Computed values

[PET-OMat-S (machine-learned potential)] In3Al2P3As2 [Cm], -1.5% biaxial strain in the (001) plane: E_strained − E_unstrained = 3.876 meV/atom, average in-plane normal stress (+ tensile, − compressive) = -1.673 GPa
[MACE-MPA-0 (machine-learned potential)] Fe2CoNi [P4mm], +1.5% uniaxial strain along [100], other dimensions held: E_strained − E_unstrained = 1.994 meV/atom, σ_uniaxial (tensile > 0) = 3.647 GPa
[PET-OMat-S (machine-learned potential)] Li2GeWO6 [R-3], +3.6% biaxial strain in the (10-10) plane: E_strained − E_unstrained = 26.52 meV/atom, average in-plane normal stress (+ tensile, − compressive) = 11.41 GPa
[GFN1-xTB (tight binding)] WS2 [P6_3/mmc], (0001) biaxial strain, ε = +1%: E_strained − E_unstrained = 2.479 meV/atom, average in-plane normal stress (+ tensile, − compressive) = 2.294 GPa
[DFT (PBEsol)] Ti2Ru3RhAl2 [P4/mmm], (001) biaxial strain, ε = -2% (remark: doubtful): E_strained − E_unstrained = 16.62 meV/atom
[PET-OMat-S (machine-learned potential)] CaTiB4C4 [P4/m], (001) biaxial strain, ε = -1%: E_strained − E_unstrained = 4.424 meV/atom, average in-plane normal stress (+ tensile, − compressive) = -7.685 GPa
[MACE-MPA-0 (machine-learned potential)] Pt5NiGe3Si [Amm2], [010], [100] shear strain component = +1.5%: E_strained − E_unstrained = 0.511 meV/atom, shear component of the stress tensor = 0.697 GPa
[PET-MAD-S 1.6 (machine-learned potential)] SrPbZrTiO6 [Pmm2], +3% uniaxial strain along [001]: E_strained − E_unstrained = 3.411 meV/atom, σ_uniaxial (tensile > 0) = 2.306 GPa
[PET-OMat-S (machine-learned potential)] InGa2P3 [P3m1], -3% uniaxial deformation along [0001]: E_strained − E_unstrained = 8.217 meV/atom, σ_uniaxial (tensile > 0) = -3.833 GPa
[DFT (PBEsol)] Cd4SSeTe2 [Pm], +3% (001) biaxial strain, out-of-plane dimension fixed: E_strained − E_unstrained = 16.31 meV/atom, average in-plane normal stress (+ tensile, − compressive) = 2.707 GPa
[DFT-LDA] HfSe2, atomically thin sheet, ε_biax = -0.8% in plane: E_strained − E_unstrained = 1.589 meV/atom, avg. in-plane σ_2D (tension > 0) = -0.751 N/m
[MEAM (force field)] Co6Cu [R-3m], (0001) biaxial strain, ε = -1%: E_strained − E_unstrained = 2.554 meV/atom, average in-plane normal stress (+ tensile, − compressive) = -3.732 GPa
[MACE-MPA-0 (machine-learned potential)] Ga4N2PAs [P3m1], +1.5% uniaxial strain along [0001]: E_strained − E_unstrained = 1.467 meV/atom, σ_uniaxial (tensile > 0) = 1.870 GPa
[PET-OMAD-S (machine-learned potential)] MgZnSSe [P3m1], +3% biaxial strain in the (0001) plane, other dimensions held: E_strained − E_unstrained = 15.31 meV/atom, average in-plane normal stress (+ tensile, − compressive) = 3.401 GPa
[MACE-MPA-0 (machine-learned potential)] VNbO4 [Cmmm], +2% (100) biaxial strain, out-of-plane dimension fixed: E_strained − E_unstrained = 11.71 meV/atom, average in-plane normal stress (+ tensile, − compressive) = 7.693 GPa
[PET-OMat-S (machine-learned potential)] MoCr3O8 [P2/m], -0.8% uniaxial deformation along [001]: E_strained − E_unstrained = 0.228 meV/atom, σ_uniaxial (tensile > 0) = -0.772 GPa
[PET-MAD-S 1.6 (machine-learned potential)] ScVSiGe [Pmc21], -0.8% biaxial strain in the (100) plane: E_strained − E_unstrained = 1.448 meV/atom, average in-plane normal stress (+ tensile, − compressive) = -1.831 GPa
[MACE-MPA-0 (machine-learned potential)] In2GaAlO6 [R3], +2.4% uniaxial deformation along [1-100]: E_strained − E_unstrained = 4.423 meV/atom, σ_uniaxial (tensile > 0) = 5.303 GPa
[DFT (PBEsol)] ZnGaAlO4 [Imma], (100) biaxial strain, ε = +1.5%: E_strained − E_unstrained = 5.088 meV/atom, average in-plane normal stress (+ tensile, − compressive) = 5.630 GPa
[DFT (PBEsol)] NaBaTiBiO6 [F-43m], under uniaxial strain of +2% in the [001] direction, other dimensions fixed: E_strained − E_unstrained = 4.270 meV/atom, σ_uniaxial (tensile > 0) = 5.250 GPa
[DFT-LDA] zincblende InAs, (001) biaxial strain, ε = -0.8%: E_strained − E_unstrained = 0.840 meV/atom, average in-plane normal stress (+ tensile, − compressive) = -0.630 GPa
[PET-OMAD-S (machine-learned potential)] MoSe2, sheet, +2% uniaxial strain in its plane, at right angles to a shortest lattice vector, other dimensions held: E_strained − E_unstrained = 4.236 meV/atom, σ_2D (uniaxial, tensile positive) = 2.143 N/m
[DFT-LDA] Sr2ZnMoO6 [Fm-3m], -2% uniaxial strain along [001]: E_strained − E_unstrained = 2.866 meV/atom, σ_uniaxial (tensile > 0) = -3.856 GPa
[SevenNet-0 (machine-learned potential)] Ti3Ni3Al2 [Pm], (001) biaxial strain, ε = +2%: E_strained − E_unstrained = 3.908 meV/atom, average in-plane normal stress (+ tensile, − compressive) = 2.073 GPa